{"compound": "Al2AuBaMg", "space_group": "No. 44", "method": "r2SCAN meta-GGA", "intensity reflection coefficient at 450 nm [%]": 57, "intensity reflection coefficient at 550 nm [%]": 61, "intensity reflection coefficient at 633 nm [%]": 59, "intensity reflection coefficient at 650 nm [%]": 58}
{"compound": "CaMgZn11", "space_group": "C2/m", "method": "r2SCAN meta-GGA", "intensity reflection coefficient at 450 nm [%]": 75, "intensity reflection coefficient at 550 nm [%]": 77, "intensity reflection coefficient at 633 nm [%]": 76, "intensity reflection coefficient at 650 nm [%]": 76}
{"compound": "Mg3NiRh2Sn3", "space_group": "P-62m", "method": "r2SCAN meta-GGA", "intensity reflection coefficient at 450 nm [%]": 44, "intensity reflection coefficient at 550 nm [%]": 45, "intensity reflection coefficient at 633 nm [%]": 61, "intensity reflection coefficient at 650 nm [%]": 63}
{"compound": "In6Sb2Zn", "space_group": "No. 189", "method": "r²SCAN+rVV10", "intensity reflection coefficient at 450 nm [%]": 79, "intensity reflection coefficient at 550 nm [%]": 79, "intensity reflection coefficient at 633 nm [%]": 79, "intensity reflection coefficient at 650 nm [%]": 78}